Calculated properties

Within r2SCAN-D4/SMD//B3LYP-D4 with no outer waters, the aqueous conversion of [Cu(C5H8NO2)(H2O)4]⁺ (octahedral, doublet, ligand bound by 1 amine N and 1 carboxyl O) to [Cu(C5H8NO2)(H2O)3]⁺ (square pyramidal, doublet, ligand bound by 1 amine N and 1 carboxyl O) (balanced by liquid water; ligand, in any protonation state: L-prolinate) (remark: not checked against measurements) is found to have a standard Gibbs energy change at 25 °C of -2.3 kJ mol⁻¹.

Within LDA + Kubo-Greenwood on PBEsol geometries, the amorphous phase of Ta24Ti36N40 (melt-quench model, fixed atomic positions) (remark: the same calculation in r2SCAN missed its lab check on glasses; a learned potential made the glass) is found to have a residual resistivity of 206 uOhm cm.

The etch step F(g) → F (on its neighbour Si), with none of the surface's bonds parted (the first reaction of F• near the Si-Si dimer bond of (*Si)2(*SiI)SiI) on Si(100)-(2×1), with one I on each dimer atom (1.18 nm² cell) was studied in rev-vdW-DF2//r2SCAN+rVV10 (remark: r2SCAN+rVV10 missed its lab check on barriers; a barrierless path may exist; a higher saddle may lie on the way; another bond may react more easily; includes the strain of a crowded layer; its electronic state is in doubt; semilocal DFT tends to lower or remove radicals' barriers; the etchant has already bound at the start; the path was followed in a higher electronic state; the saddle covers only part of the step; the saddle may be that of another motion), where its energy barrier for the back reaction equals 0.33 eV.

A metal with a share of the trapped electrons at an O vacancy holding one H (charge -1; with two electrons trapped on metals) in non-crystalline Ga-Zn oxide of metal composition Ga:Zn = 5:1 was studied in LAK on r2SCAN geometries (remark: such values missed their lab check; a learned potential made the glass; some sites include a lasting rearrangement of the glass), where its mean abs. C_Q(⁷¹Ga), 5 GaO_4 sites equals 21.3 MHz.

P42/nmc-phase HfO2 with 3.12% Al and 3.12% Y cation substitution, compensated by vacancies on 1.56% of the O sites (zero pressure, one Hf30AlYO63 SQS) was studied in r2SCAN+rVV10 (remark: the tetragonal cell is distorted, and is tetragonal only on average), where its theoretical density equals 10.106 g/cm³ and its effective polar phonon frequency equals 239 cm⁻¹.

Within DD-PBE0 on HSE06 geometries, Ag_Sn in rutile SnO2 in P42/mnm (charge -1, spin 1, about D2h symmetry, nucleus: Sn with 6 O at 2.02 to 2.08 Å, 3.19 Å from the atom with the most spin, mean of 2 alike) (remark: the isotropic part lacks core polarization) is found to have a Fermi contact term of the ¹¹⁹Sn hyperfine interaction of 103 MHz and an axial component b of the tin-119 hyperfine tensor (A∥ = A_iso + 2b) of -2.08 MHz.

An O atom (bonded to 2 In and 1 Zn; 2.76 Å from the defect) at an O vacancy holding two H (charge +2; as one H on metal and a hydroxyl; the missing O was bonded to 1 In, 1 Ga and 1 Zn; nearest metals Ga at 1.7 Å, In at 2.3 Å, Zn at 2.4 Å, In at 3.3 Å and Zn at 3.4 Å) in amorphous phase of In-Ga-Zn-O with 2:1:2 cation stoichiometry was studied in DFT (r2SCAN) (remark: such values missed their lab check; a learned potential made the glass), where its oxygen-17 quadrupolar coupling C_Q equals 5.25 MHz and its EFG asymmetry parameter η equals 0.62.

An O atom (bonded to 3 Ga; 3.04 Å from the defect) at an O vacancy (charge +2; the missing O was bonded to 3 Ga; nearest metals Ga at 1.9 Å, Ga at 2.1 Å, Ga at 2.4 Å, Ga at 3.5 Å and Ga at 3.5 Å) in amorphous Ga2O3 was studied in DFT (r2SCAN) (remark: not checked against measurements; a learned potential made the glass; without the cell's charged background, about 0.2 eV higher per unit of positive charge; with the core hole its sign may differ), where its initial-state oxygen 1s core-electron binding energy minus its mean value in the film without defects equals 0.19 eV and its defect-induced initial-state shift in the O 1s binding energy of the same atom equals 0.30 eV.

Within PBEsol + Landauer transport, Cl at the Σ9 (114)[1-10] symmetric tilt grain boundary in fcc Rh (substituting for Rh, 0.82 solute atoms per nm²) (remark: the same calculation in r2SCAN missed its lab check on pure metals' clean boundaries; may not be converged) is found to have an added area-specific resistance vs. the undoped boundary of 0.058 fΩ m², a Sharvin-corrected specific resistance of 0.477 fΩ m², a ⟨R⟩, average electron reflection probability of 52.9 % and a Landauer G/A of 1.109 ×10¹⁵ S/m².

A Zn atom (with a share of the trapped electrons; neighbours O at 2.09, 2.10 and 2.12 Å; nearest metal Zn at 2.61 Å; 1.65 Å from the defect) at an O vacancy holding one H (charge -1; as H on metal; the missing O was bonded to 4 Zn; nearest metals Zn at 1.6 Å, Zn at 1.6 Å, Zn at 1.8 Å, Zn at 2.1 Å and Zn at 3.3 Å) in non-crystalline In-Zn oxide of metal composition In:Zn = 1:2 was studied in DFT (r2SCAN) (remark: not checked against measurements; a learned potential made the glass; it may ionize in a larger cell; metals trap two of the electrons, and in HSE06 such forms are almost never as stable as charge +1; without the cell's charged background, about 0.2 eV higher per unit of positive charge; with the core hole its sign may differ), where its initial-state zinc 1s core-electron binding energy minus its mean value in the film without defects equals 0.82 eV and its defect-induced initial-state shift in the Zn 1s binding energy of the same atom equals 0.75 eV.

V_O near the SiO2/relaxed Si0.25Ge0.75(001) interface (0.1 Å into the Si0.25Ge0.75 from interface 1, total charge 0, reaction: Si-Si + H2 → Si-H + H-Si) was studied in DFT (r2SCAN) (remark: one path at one site in one model; may include a change elsewhere in the stack; the reactants have a lower arrangement; not checked against measurements), where its forward reaction barrier equals 2.17 eV and its reaction energy equals 0.17 eV.

The H_i–Ca_Zr center in monoclinic ZrO2 (charge 0, spin 1/2, about C1 symmetry, nucleus: Zr with 7 O at 2.09 to 2.17 Å, 2.09 Å from the atom with the most spin) was studied in PBEsol on HSE06 geometries (remark: this charge is never the stable one; the isotropic part is numerically unsure by about 3 MHz; the isotropic part lacks core polarization), where its isotropic component of the ⁹¹Zr hyperfine tensor equals 11.1 MHz.

Within DFT (r2SCAN), O interstitial near the amorphous HfO2/amorphous SiO2 interface (a-HfO2, distance to interface 2 = 2.1 Å, q = 0: bonds to 1 Hf + 1 Si, q = -2: bonds to 2 Hf + 1 Si) (remark: one site in one model; a metastable level in HSE06; the defect moves or rebonds away from this site; its depth differs with its charge; the same calculation in HSE06 missed its lab check) is found to have a Fermi level above the amorphous HfO2 VBM at which charge states 0 and -1 have equal formation energy of 1.17 eV.

a V_Ge center in the near-interface region of SiO2-on-Si0.5Ge0.5(001) with Si0.5Ge0.5 strained in plane to Si (3.7 Å deep in Si0.5Ge0.5 from interface 1, site coordinated by 1 Ge and 3 Si) was studied in hybrid DFT (HSE06) (remark: one site in one model; this method missed its lab check; includes rebonding), where its trap energy E_T − E_v in Si0.5Ge0.5 band-edge reference, vertical transition 0 → -1 equals 0.88 eV, its reorganization energy in the final charge state, q = 0 → -1 equals 0.30 eV, its trap energy E_T − E_v in Si0.5Ge0.5 band-edge reference, vertical transition -1 → 0 equals 0.22 eV, its reorganization energy in the final charge state, q = -1 → 0 equals 0.36 eV and its ΔQ between the relaxed geometries of charge states 0 and -1 equals 4.8 amu^½ Å.

a vacant Al site near the interface of SiO2 on both polar faces of Al0.25Ga0.75N (0.6 Å into the Al0.25Ga0.75N from interface 1, the metal face, (0001), of Al0.25Ga0.75N against SiO2, at a site bonded to 3 N + 1 O) was studied in hybrid DFT (HSE06) (remark: one site in one model; this method missed its lab check), where its U_eff (q = -2) equals 0.79 eV.

Within hybrid DFT (HSE06), the H_i–Al_Mg center in MgO (charge +1, spin 1/2, about Cs symmetry, nucleus: Mg with 1 H at 1.91 Å and 6 O at 2.08 to 2.18 Å, 1.91 Å from the atom with the most spin) (remark: this charge is never the stable one) is found to have a ²⁵Mg nuclear quadrupole coupling constant of -0.66 MHz, a spin-up minus spin-down electron count in the atom's Voronoi cell of -0.003 electrons, a spin-up minus spin-down s occupation in the atom's PAW sphere of -0.001 electrons, a PAW-sphere p spin population of the atom of -0.001 electrons and a d-projected spin magnetization within the atom's PAW sphere of 0.001 electrons.

A vacancy of Se next to interstitial H in zinc-blende ZnSe in F-43m (charge +1, atom: Zn with 1 H at 1.78 Å and 3 Se at 2.45 to 2.55 Å, 1.8 Å from the defect) was studied in HSE06 ΔSCF on r2SCAN geometries (remark: such values missed their lab check, which had only other elements), where its Zn 2p core-electron binding energy shift (ΔCEBE) relative to the pristine lattice equals 0.54 eV.

Within ωB97X-D3(BJ), the transition state for the protolysis reaction IrCl3 + HN(CH3)2 → Ir(N(CH3)2)Cl2 + HCl in the gas phase (triplet channel) is found to have an imag. freq. (abs. value) of 447 cm⁻¹, a Hirshfeld charge of the first reactant fragment of -0.15 e and a fragment spin population of reactant 1 of 1.69.

Within HSE06 ΔSCF on r2SCAN geometries, an In atom (with a share of the trapped electrons; neighbours O at 2.05, 2.19, 2.28 and 2.47 Å; nearest metal In at 2.89 Å; 5.79 Å from the defect) at interstitial H (charge -1; as a hydroxyl; nearest metals In at 2.6 Å, In at 2.7 Å, In at 2.8 Å, Zn at 3.2 Å and In at 3.2 Å) in amorphous phase of In-Ga-Zn-O with 4:1:1 cation stoichiometry (remark: not checked against measurements; a learned potential made the glass; it may ionize in a larger cell; metals trap two of the electrons, and in HSE06 such forms are almost never as stable as charge +1; without the cell's charged background, about 0.2 eV higher per unit of positive charge) is found to have an In 3d binding energy relative to the average for indium in the defect-free film of -0.77 eV.

an extra Ag atom in porous organosilicate glass (SiCOH) with two methyl groups to three Si (charge +1, mean over cells' lowest sites) was studied in DFT (r2SCAN) (remark: the glass is a bond-switching model), where its Bader charge of Ag equals 0.73 e and its total magnetic moment equals 0.0 Bohr magnetons.

the aqueous equilibrium [Ti(H2O)6]³⁺ + H2PO4⁻ ⇌ [Ti(H2PO4)(H2O)5]²⁺ + H2O (ligand, in any protonation state: phosphate) was studied in LC-ωPBE-D3(BJ)/SMD//B3LYP-D4 with no outer waters (remark: the same calculation in ωB97M-V/SMD missed its lab check; the method's mean absolute error on like measurements is 10.4 log units), where its base-10 logarithm of the binding constant K at 25 °C equals 10.0.

the reaction SiH4* + F* → SiH3* + HF* on Mo(321) precovered with 10.8 F per nm² (1.11 nm² cell) was studied in r2SCAN+rVV10//rev-vdW-DF2 (remark: the same calculation in rev-vdW-DF2 missed its lab check on clean surfaces' barriers; the layer rearranges into a higher form than its reference, and a lower one may exist), where its transition-state energy relative to the separately adsorbed products equals 1.05 eV.

Within DD-PBE0 on HSE06 geometries, Co_Al in α-Al2O3 (-2 charge state, S = 1, near-C3 symmetry) is found to have a total aluminum spin population of -0.01 electrons, a total cobalt spin population of 1.90 electrons and a total oxygen spin population of 0.11 electrons.

Within PBEsol on rescaled r2SCAN geometries, a freestanding nanowire (growth direction [2-1-10], diameter 1.18 nm) of Pt2Al3 in P-3m1 (29 atoms/cell, cell formula Al17Pt12) (remark: not checked against measurements; partly reconstructed from the ideal cut) is found to have an excess energy with respect to bulk at 0 K with metallic platinum as the reference for surplus atoms of 0.620 eV per atom and an E_excess/A_nominal at 0 K (surplus atoms vs. metallic Pt) of 1.85 J/m².